First-principles data

The Ni_i defect in monoclinic HfO2 (charge +1, spin 1/2, about Ci symmetry, nucleus: O with 1 Ni at 1.99 Å and 3 Hf at 2.11 to 2.16 Å, 1.99 Å from the atom with the most spin, mean of 2 alike) was studied in r²SCAN on HSE06 geometries, where its ¹⁷O quadrupole coupling constant equals 2.09 MHz and its ∫(ρ↑ − ρ↓) dV over the atom's Voronoi cell equals 0.044 electrons. Within r²SCAN on HSE06 geometries, the V_Al defect in theta-Al2O3 in C2/m (charge 0, spin 3/2, on the Al site with 4 O at a mean 1.77 Å, about C2 symmetry, nucleus: O with 4 Al at 1.81 to 2.03 Å, 2.63 Å from the atom with the most spin, mean of 4 alike) (remark: the ground state is unsure) is found to have a ¹⁷O quadrupole coupling constant of -0.93 MHz and a ∫(ρ↑ − ρ↓) dV over the atom's Voronoi cell of 0.034 electrons. Within r²SCAN on HSE06 geometries, the V_In–Al_Zn complex in Ga1 In1 O4 Zn1 in P2/m (Ga and Zn ordered in rows, charge -1, spin 1/2, on the In site with 6 O at a mean 2.19 Å, about Cs symmetry, nucleus: O with 1 Zn at 2.02 Å and 2 In at 2.22 to 2.23 Å, with the most spin) is found to have a ¹⁷O quadrupole coupling constant of -12.3 MHz and a ∫(ρ↑ − ρ↓) dV over the atom's Voronoi cell of 0.805 electrons. Within r²SCAN on HSE06 geometries, the Fe_i defect in alpha-quartz SiO2 in P3221 (charge +1, spin 3/2, about C2 symmetry, nucleus: O with 2 Si at 1.61 to 1.63 Å, 2.95 Å from the atom with the most spin, mean of 2 alike) is found to have a ¹⁷O quadrupole coupling constant of -5.17 MHz and a ∫(ρ↑ − ρ↓) dV over the atom's Voronoi cell of 0.000 electrons. Within r²SCAN on HSE06 geometries, the V_O–V_Mg complex in Mg1 O1 (charge -1, spin 1/2, about C4v symmetry, nucleus: O with 6 Mg at 2.09 to 2.13 Å, 3.66 Å from the atom with the most spin, mean of 4 alike) is found to have a ¹⁷O quadrupole coupling constant of -0.60 MHz and a ∫(ρ↑ − ρ↓) dV over the atom's Voronoi cell of 0.019 electrons. Within r²SCAN on HSE06 geometries, Al on Zr's site in HfZrO4 in Pc (polar orthorhombic phase, Hf and Zr in alternate (001) planes, charge +1, spin 1, about C1 symmetry, nucleus: O with 1 Al at 2.03 Å and 2 Hf at 2.17 to 2.32 Å, with the most spin, mean of 2 alike) (remark: a lower, rearranged state exists) is found to have a ¹⁷O quadrupole coupling constant of -11.8 MHz and a ∫(ρ↑ − ρ↓) dV over the atom's Voronoi cell of 0.737 electrons. As on O's site in monoclinic ZrO2 in P21/c (charge +2, spin 1/2, on the O site with 3 Zr at a mean 2.09 Å, about C1 symmetry, nucleus: O with 1 As at 1.90 Å and 3 Zr at 2.21 to 2.24 Å, 1.9 Å from the atom with the most spin) was studied in r²SCAN on HSE06 geometries (remark: this charge is never the stable one), where its ¹⁷O quadrupole coupling constant equals -4.75 MHz and its ∫(ρ↑ − ρ↓) dV over the atom's Voronoi cell equals 0.061 electrons. Interstitial O in beta-Ga2O3 in C2/m (charge +1, spin 1/2, about C1 symmetry, nucleus: O with 1 O at 1.31 Å and 2 Ga at 2.05 to 2.06 Å, part of the defect, 1.31 Å from the atom with the most spin) was studied in r²SCAN on HSE06 geometries, where its ¹⁷O quadrupole coupling constant equals -13.1 MHz and its ∫(ρ↑ − ρ↓) dV over the atom's Voronoi cell equals 0.396 electrons.